compound; symmetry; case; method; ground-state direct-exciton binding energy [eV]; spectral position of the lowest-energy bright exciton [eV]; n at 589 nm including e–h interaction
SrCaV2O7; C2; -; HSE06+BSE; 2.238; 3.472; 1.957
ZnTa2O6; C2; -1.2% (001) biaxial strain; HSE06+BSE; 0.788; 5.178; 2.156